DFT results

compound; functional; remark; vibrational thermal conductivity at 300 K [W/(m K)]
non-crystalline Fe0.83P0.1C0.07; DFT (r2SCAN); "a learned potential made the glass; some cells are partly ordered; this method failed its lab check"; 0.89
non-crystalline Co0.67B0.12Fe0.11Y0.1; DFT (r2SCAN); "a learned potential made the glass; this method failed its lab check"; 0.76
non-crystalline Fe0.75B0.1P0.1Co0.05; DFT (r2SCAN); "a learned potential made the glass; this method failed its lab check"; 0.91
non-crystalline Co0.74P0.18Zr0.08; DFT (r2SCAN); "a learned potential made the glass; this method failed its lab check"; 0.77
amorphous Co68Nb18Sc14; DFT (r2SCAN); "a learned potential made the glass; this method failed its lab check"; 0.78
amorphous Ga75Co25; DFT (r2SCAN); "a learned potential made the glass; this method failed its lab check"; 0.57
non-crystalline Co0.62Zr0.17Fe0.14Ni0.07; DFT (r2SCAN); "a learned potential made the glass; this method failed its lab check"; 0.85
non-crystalline Co0.58Nb0.16Si0.16B0.1; DFT (r2SCAN); "a learned potential made the glass; this method failed its lab check"; 0.76